Calculated properties

Si(001)-2×1 without spectator adsorbates, band of the bend of SiH bonded to Ge and two Si (mixed with the bend of SiH bonded to three Si; the higher in wavenumber of 2 such; one mode per cell) at the reacting site after the step SiH2* → SiH* + H* (bridging neighbouring atoms of two dimers in one row (Si and Ge)), A_cell = 2.4 nm² by DFT-PBEsol (remark: not checked against measurements; the product may have lower forms; rough, from few k-points) → total in-plane IR intensity per cell (both components added) 540 km/mol
hydroxylated m-HfO2(-111) with 2.3 terminal and 2.3 bridging OH groups per nm², band of the O-H stretch of OH bonded to two Hf (the lower in wavenumber of 2 such; one mode per cell) at the reacting site after the step O-HfCl3* + H2O → O-HfCl2(OH)* + HCl (earlier: HfCl4 binds at O-H and loses Cl as HCl), A_cell = 1.3 nm² by r2SCAN+rVV10 (remark: not checked against measurements; the product may have lower forms) → IR intensity per cell with the field normal to the surface 0.9 km/mol
α-cristobalite SiO2(101) slab bearing 4.9 single silanols (≡Si-OH) per square nanometer of surface, band of the umbrella of SiH3 bonded to O (mixed with the Si-O stretch of O bonded to Hf and Si; antisymmetric Hf-O stretch of O bonded to Hf and Si; the higher in wavenumber of 2 such; one mode per cell) at the reacting site after the step Hf-O-H* + SiH3(NiPr2) → Hf-O-SiH3* + HNiPr2 (earlier: HfCl4 binds at O-H and loses Cl as HCl, then H2O replaces the grafted group's Cl with OH, releasing HCl (three times)), A_cell = 1.6 nm² by DFT-PBEsol (remark: not checked against measurements; the product may have lower forms) → IR intensity per cell with the field normal to the surface 490 km/mol
β-phase Si3N4 (0001) surface with areal densities of 6.0 NH2/nm² and 6.0 NH/nm², band of the rock of CH3 bonded to N (the 2nd highest in wavenumber of 3 such; 2 modes per cell) at the reacting site after the step N-H* + SiMe2(NMe2)2 → N-SiMe(NMe2)2* + CH4, A_cell = 1.5 nm² by DFT-PBEsol (remark: not checked against measurements; the product may have lower forms) → IR intensity per cell with the field normal to the surface 1.2 km/mol
hydroxylated α-Al2O3(0001), with 15.3 bridging OH per nm², band of the bend of OH bonded to two Al (the higher in wavenumber of 2 such; 2 modes per cell) at the reacting site after the step O-H* + HfCl4 → O-HfCl3* + HCl, 1.4 nm² cell by rev-vdW-DF2 (remark: not checked against measurements; the product may have lower forms) → IR intensity per cell with the field normal to the surface 37 km/mol